Ir<sub>2</sub>SrO<sub>4</sub>(101) surface [Pnma] / r2SCAN meta-GGA (remark: may be polar) / specific surface energy: 1.47 J/m^2
Ti3Co2Cu2Sb4 [P-4m2] / r2SCAN meta-GGA / net magnetization: 0.00 μB per atom
ZnGeTe<sub>2</sub> [I-42d] / r2SCANh (remark: without LO-TO splitting) / highest-frequency Γ mode without LO–TO splitting: 165 cm-1
W3Mo [Pm-3n], (210) surface / r2SCAN meta-GGA / specific surface energy: 3.54 J/m^2
RuHfP [P4/nmm] / r2SCAN meta-GGA / enthalpy of formation: -0.99 eV per atom
SrNiH3 [Cmcm] / r2SCAN meta-GGA / mass density: 4.26 g/cc / energy above the convex hull of competing phases: 17 meV per atom / crystal binding energy relative to isolated atoms: 3.15 eV per atom
Rb2MoO4 [C2/m], (11-1) surface / r2SCAN meta-GGA / specific surface energy: 0.25 J/m^2
ZnOs<sub>2</sub>Co<sub>20</sub>B<sub>6</sub> [Fm-3m] / revTPSS / mass density: 10.19 g/cc / density of states at the Fermi level: 0.68 per eV per atom
LaBa<sub>2</sub>As<sub>2</sub>Cl [P-3m1] / r2SCAN meta-GGA / frequency of the most intense infrared-active mode: 119 cm-1 / IR intensity of the strongest mode: 1137 km/mol per formula unit / volume-normalized sum of all IR mode intensities: 9.43 km/mol per Å³ / fraction of the total IR intensity in the strongest line: 59 % / highest Γ-point phonon frequency without LO–TO splitting: 175 cm-1
Ta<sub>2</sub>Ti<sub>2</sub>O<sub>9</sub> [C2/m] / r2SCAN meta-GGA / rigidity modulus: 56 GPa
ScNb3O6 [R32] / HSE06 hybrid DFT (remark: without LO-TO splitting) / highest-frequency Γ mode without LO–TO splitting: 677 cm-1
SnPo [P2<sub>1</sub>3] / HSE06 hybrid DFT / theoretical smallest direct gap: 0.96 eV
Bi<sub>2</sub>PbTe<sub>2</sub>Se<sub>2</sub> [Pnma] / HSE06+D3 / net magnetization: 0.00 μB per atom
MgAl2TiO6 [R3], temperature: 300 / Boltzmann equation in PET-MAD, on a structure that the potential relaxed and DFT didn't / κ<sub>C</sub>/(κ<sub>P</sub> + κ<sub>C</sub>) at 300 K (phonon BTE, ML potential): 4.14 % / Γ<sub>4ph</sub>/Γ<sub>total</sub> of heat-carrying modes (300 K, BTE, ML potential): 2.9 % / Λ at κ<sub>cum</sub>/κ<sub>L</sub> = 0.5 (MLP-based phonon BTE, 300 K): 33.1 nm / aa component of the lattice thermal conductivity tensor at 300 K (phonon Boltzmann equation, ML interatomic potential): 13.30 W/m·K / lattice contribution to the thermal conductivity along b at 300 K (Boltzmann transport, ML interatomic potential): 13.30 W/m·K / κ<sub>L</sub> along c at 300 K (MLIP-BTE): 11.37 W/m·K
BiTm<sub>6</sub>O<sub>12</sub> [R-3] / r2SCAN meta-GGA / V/N: 13.2 A^3/atom
ordered Cs<sub>2</sub>Te<sub>1.5</sub>S<sub>1.5</sub>(10-1) surface [P2<sub>1</sub>] / r2SCAN+rVV10 / specific surface energy: 0.26 J/m^2